DFT (PBEsol) gives the (11-20) surface plane of Pt2Cu3Al2 intermetallic (R3m) (slab thickness = 5.5 Å) a density of states N(E) averaged over approximately E_F ± 0.2 eV of 0.407 states/eV per atom.
DFT (r2SCAN) gives K replacing Ba (next to 1 Cu and 3 Ga) in Ba8CuGa2 intermetallic (C2/m) (6.25% K substitution) a density of states N(E) averaged over approximately E_F ± 0.4 eV of 0.957 states/eV per atom.
r²SCAN+D3(BJ) gives CdTe (cadmium(II) telluride) (Pbca) a calculated lowest direct bandgap of 1.288 eV. Experimentally, CdTe (F-43m) has a band gap of 1.5 eV (bulk).
hybrid DFT (HSE06) gives Ga replacing Zn in calcium zinc antimonide CaZnSb2 (C2/m) (1/8 substitution) a calculated gap between the highest occupied and lowest unoccupied levels of 0.000 eV.
DFT (LDA) gives the (101) surface plane of Y3AgZn2 intermetallic (P4/mmm) (slab thickness = 6.7 Å) (remark: doubtful: it includes the strain energy of another functional's geometry) a specific surface energy of 1.68 J/m^2.
PET-OMat-S (machine-learned potential) predicts that the (10-10) surface of TiCu2 (P63/mmc) (12.5 Å film) has a specific surface energy of 1.66 J/m^2.
PET-OMat-S (machine-learned potential) predicts that the (11-20) surface plane of chromium vanadium molybdenum nitride CrV2MoN4 (P3m1) (slab thickness = 6.8 Å) has a specific surface energy of 2.46 J/m^2.
DFT (LDA) predicts that a neutral Si monovacancy in Mo2CSi (P-6m2) (calculated in a cell of 36 atoms) has a density of states N(E) averaged over approximately E_F ± 0.4 eV of 0.558 states/eV per atom.